CaSiP2O8 (space group C2/m); GGA-PBEsol; average electron effective mass 0.51 m_e
KZnHgAlS4 (space group C2); GGA-PBEsol; average electron effective mass 0.24 m_e